PBE gives orthorhombic Sc2YN3(001) surface in Cmcm (4.7 Å film) a surface energy γ of 0.9 J/m^2.
MACE-MPA-0 (machine-learned potential) predicts that trigonal Ta2HfC3(10-10) surface in P-3m1 (11.0 Å film) has a surface energy γ of 3.4 J/m^2.
PBEsol gives rhombohedral MgPbSe2 in R-3m a volume of 24 Å³ per atom.
PET-OMAD-S (machine-learned potential) predicts that neutral antisite Se on the W sublattice (Se_W) (next to 3 Se and 3 Te) in trigonal W2Se3Te in P3m1 (24-atom cell, from the pure elements) (remark: doubtful: it includes the strain energy of another functional's geometry) has an E_f of 3.1 eV.
PET-OMat-S (machine-learned potential) predicts that cubic Ga4SbAs3 in P-43m has a modulus of rigidity (Hill average) of 35.21 GPa, a Hill Young's modulus E_H of 86.77 GPa, a ΔH_mix relative to GaAs (F-43m) and GaSb (F-43m) of 22.62 meV/atom, a Voigt-Reuss-Hill Poisson ratio ν_VRH of 0.232, a theoretical Vickers hardness (H_v, empirical model) of 5.317 GPa and a polycrystalline longitudinal sound velocity of 4.439 km s⁻¹.
r2SCAN+D4 predicts that a thin film exposing the (11-20) face of Al4PAs2Sb (about 8 Å thick (on the ordered crystal's own axes), with Bi for the outermost Sb) has an ionisation energy of 5.2 eV.
LDA predicts that a neutral Ga vacancy (V_Ga) (12-fold site) in tetragonal Ga5CoY in P4/mmm (28-atom cell) has a DOS within ~0.4 eV of E_F of 0.397 states/eV per atom.
PBEsol gives a Tl-on-Pb substitution (Tl_Pb) in orthorhombic TiZrPb2O6 in Pmm2 (1 in 8) a unit-cell parameter a of 4.003 Å, a cell parameter along the b axis of 7.933 Å, a lattice parameter c of 4.271 Å, a mean dopant-site bond length (CN = 8) of 2.747 Å and a per-atom volume change ΔV/V_0 of -0.174 %.